Computed values

crystal  space group  system  method  remark  result
4H-SiC  P6_3mc, hexagonal  Ti at the Si position (Ti_{Si}), 4H polytype, silicon k site, -1 charge state, spin-1/2, approximate point group C1  PBEsol on HSE06 geometries  not fully relaxed; sensitive to the k-mesh  total spin population on the C atoms 0.17 electrons; total spin population on the Si atoms 0.28 electrons; total spin population on the Ti atoms 0.55 electrons
Si  -  complex of a substitutional S impurity and a substitutional C impurity (S_{Si}–C_{Si}), q = +1, S = 1/2, approximately C_3v symmetry  r2SCAN on HSE06 geometries  sensitive to the k-mesh  total spin population on the C atoms 0.54 electrons; total spin population on the S atoms 0.02 electrons; total spin population on the Si atoms 0.44 electrons
beta-Si3N4  P63/m  C on N's site next to P on Si's site, charge +1, spin 1/2, on the N site with 3 Si at a mean 1.73 Å, about Cs symmetry  PBEsol on HSE06 geometries  -  total spin population on the C atoms 0.61 electrons; total spin population on the N atoms 0.32 electrons; total spin population on the P atoms 0.03 electrons; total spin population on the Si atoms 0.04 electrons
cubic diamond (C)  -  substitutional Ti impurity (Ti_{C}), q = -1, S = 1/2, near-D2d symmetry  HSE06  -  total spin population on the C atoms 0.26 electrons; total spin population on the Ti atoms 0.74 electrons
HfO2  Pca21  C on O's site, charge -1, spin 1/2, on the O site with 4 Hf at a mean 2.18 Å, about C1 symmetry  r2SCAN on HSE06 geometries  the electron may be partly the host's own  total spin population on the C atoms 0.66 electrons; total spin population on the Hf atoms 0.13 electrons; total spin population on the O atoms 0.21 electrons
α-quartz SiO2  P3_221, trigonal  complex of a F interstitial defect and C at the O position (F_{i}–C_{O}), spin-1/2 center with charge 0 and roughly C1 symmetry  HSE06  -  total spin population on the C atoms 0.77 electrons; total spin population on the F atoms 0.10 electrons; total spin population on the O atoms 0.09 electrons; total spin population on the Si atoms 0.04 electrons
ZnO  -  C at the O position (C_{O}), q = 0, S = 1, approximate C1 symmetry  HSE06  -  total spin population on the C atoms 1.28 electrons; total spin population on the O atoms 0.33 electrons; total spin population on the Zn atoms 0.39 electrons
β-Ga2O3  C2/m, monoclinic  C interstitial defect (C_{i}), charge state +3, total spin 1/2, point group approx. Cs  r2SCAN on HSE06 geometries  this charge is never the stable one  total spin population on the C atoms 0.57 electrons; total spin population on the Ga atoms 0.08 electrons; total spin population on the O atoms 0.35 electrons